DFT results

According to GGA-PBEsol, a single Cu adatom at an Sb-substituted B-type step of Cu(111), with every second edge atom replaced by Sb (remark: the adatom is metastable, as it's lower once it enters or rearranges the surface; the added element's arrangement is assumed) has an energy at the step's foot relative to the terrace of -0.501 eV.
At the r²SCAN+rVV10 level, a single Rh adatom at an A step (with a square microfacet), with Co in every second site of its edge, of Rh(111) (remark: the added element's arrangement is assumed) shows an energy at the step's foot relative to the terrace of -1.224 eV.
According to r²SCAN+rVV10, a single Ru adatom at an A step (with a square microfacet), with Sn in every third site of its edge, of Ru(0001) (remark: the adatom is metastable, as it's lower once it enters or rearranges the surface; functionals disagree on its spin; the slab's magnetism may be an artefact; the added element's arrangement is assumed) has an energy at the step's foot relative to the terrace of -1.229 eV.
At the r²SCAN+rVV10 level, a single Ir adatom at an A step (with a square microfacet), with Sb in every second site of its edge, of Ir(111) (remark: the adatom is metastable, as it's lower once it enters or rearranges the surface; the added element's arrangement is assumed) shows an energy at the step's foot relative to the terrace of -1.323 eV.
According to GGA-PBEsol, one adsorbed Mo atom at a step along the close-packed direction of Mo(110) with an alternating Mo–Mg edge (remark: the adatom is metastable, as it's lower once it enters or rearranges the surface; the added element's arrangement is assumed) has an energy at the step's foot relative to the terrace of -0.751 eV.